PBEsol run on Sn/Rh(111) (single adatom, B step, triangular microfacet) finished: distance to the nearest Rh atom (at the step's foot) = 2.68 Å, Bader charge (at the step's foot) = 0.53 e, magnitude of its Hirshfeld spin moment (at the step's foot) = 0.00 μB
r2SCAN run on indium gallium oxide (amorphous, 1 In per 1 Ga), O atom (bonded to 4 In; 3.08 Å from the defect) at interstitial H (charge -1; as a hydroxyl; nearest metals Ga at 2.3 Å, Ga at 2.5 Å, In at 2.5 Å, In at 3.2 Å and In at 3.2 Å) (remark: not checked against measurements; a learned potential made the glass; metals trap two of the electrons, and in HSE06 such forms are almost never as stable as charge +1; includes a lasting rearrangement of the glass; without the cell's charged background, about 0.2 eV higher per unit of positive charge; with the core hole its sign may differ) finished: initial-state O 1s binding-energy shift (relative to its element's mean in the defect-free film) = -0.61 eV, initial-state O 1s binding-energy shift (relative to the same atom without the defect) = -0.34 eV
DD-PBE0 on HSE06 geometries run on gallium arsenide, sulfur–vacancy complex (S_As–V_Ga), charge -1, spin 1/2, about Cs symmetry, nucleus: As with 4 Ga at 2.45 to 2.47 Å, 4.16 Å from the atom with the most spin, mean of 2 alike (remark: rough, as it's sensitive to the k-mesh) finished: quadrupole coupling eQVzz/h of ⁷⁵As = -5.88 MHz
HSE06 on r2SCAN+rVV10 geometries run on polar orthorhombic (Pca21) Hf0.5Zr0.5O2 with Ge on 6.25% of the cation sites and Ti on 6.25% of the cation sites, stress-free, one quasi-random Hf14Zr14Ge2Ti2O64 cell, uniform polarization reversal with the polar and spacer layers swapping roles (remark: another path to the same state is lower) finished: calculated band gap (at the transition state) = 5.10 eV
ωB97M-V/SMD//B3LYP-D4 run on the second intermediate in the aqueous cleavage of the Si-Si bond of Si(SiH3)2F-SiH3 (a cluster model of silicon) by NH2O⁻, 3 further explicit waters, etchant at 1 mol/L, associative path; at this point: adduct finished: Si-Si Wiberg bond order (bond to the leaving group) = 0.80, intrinsic atomic orbital charge on the central Si = 0.91 e, intrinsic atomic orbital charge on the leaving Si = 0.18 e
PBEsol (partly with r2SCAN force constants) + T-matrix and Boltzmann transport run on ZnInGaO4 [R3m], B on In's site, ordered model, charge +3, 1 unpaired electron, B relaxed off the site, no free-carrier scattering, averaged over directions (remark: the same calculation in r2SCAN missed its lab check on dopants that give free carriers; the defect's scattering is probably a little low; leaves out scattering by the defect's spin or reorientation; the real, disordered material conducts heat much less well) finished: threshold defect concentration (lowering the lattice thermal conductivity at 300 K by 10%) = 1.2e+19 cm⁻³, threshold defect concentration (lowering the lattice thermal conductivity at 300 K by 50%) = 2e+20 cm⁻³
r2SCAN run on c-indium oxide, rhodium-for-indium substitution (Rh_In), on the In site with 6 O neighbours at a mean 2.18 Å, net spin 2 μB at charge +2 and 1 μB at charge +1 (remark: such values missed their lab check) finished: relaxation energy (charge +2, from the geometry of charge +1) = 0.46 eV, Huang Rhys factor (charge +2, from the geometry of charge +1) = 10, effective phonon energy (charge +2, along the +2/+1 configuration coordinate) = 35 meV, relaxation energy (charge +1, from the geometry of charge +2) = 0.57 eV, Huang Rhys factor (charge +1, from the geometry of charge +2) = 12, effective phonon energy (charge +1, along the +2/+1 configuration coordinate) = 38 meV
rev-vdW-DF2 run on MoCl5 adsorbed on Mo(321) precovered with 7.2 Cl per nm², 1.11 nm² cell (remark: this method missed its lab check on clean surfaces; the layer rearranges into a higher form than its reference, and a lower one may exist) finished: adsorption energy (negative if bound) = -2.94 eV